crystal & system & functional & remark & result \\
\hline
lutetium-doped tetragonal ZrO₂ (space group P42/nmc) with Lu on 12.5% of its cation sites and compensating vacancies on 3.12% of its O sites & stress-free, one quasi-random Zr28Lu4O62 cell & r²SCAN & the same calculation in r2SCAN+rVV10 missed its lab check & ⟨ε^S⟩, static relative permittivity 35.7; lowest principal clamped static permittivity ε^S 23.9; ε_2^S (static, ε_1^S ≤ ε_2^S ≤ ε_3^S, principal values) 41.2; largest principal static relative permittivity ε^S 41.9 \\
pair of neutral N and Se atoms in vacuum & lowest electronic state found, spin-unrestricted & scalar-relativistic LDA & unlike r2SCAN's & net number of unpaired electrons at 0.25 Å 1; net number of unpaired electrons at 0.4 Å 1 \\
Si₃₆N₂₂C₂₈H₅₄ model of a-SiCN:H at 39 at% H & reaction Si-C + HF → Si-F + H-C of one molecule with one Si-C bond, at one 1.89 Å bond picked as typical, with the attacked Si bonded to 3 N and 1 C, and the leaving C to 2 H and 2 Si at angles of 107°, 110° and 115° to the bond & PBE0-D3(BJ) on r2SCAN+rVV10 geometries & not checked against measurements; the glass is a bond-switching model & pre-reaction complex (PRC) formation energy from the free gas molecule and the empty glass host -0.30 eV \\
(0001) surface of wurtzite CoO bearing 5.7 bridging OH groups per square nanometre, representing cobalt native oxide & pyridine adsorbed, 1.40 nm² cell & HSE06-D3(BJ)//r2SCAN+rVV10 & not checked against measurements; includes a rearrangement of the surface & molecular E_ads, negative for exothermic adsorption -1.05 eV \\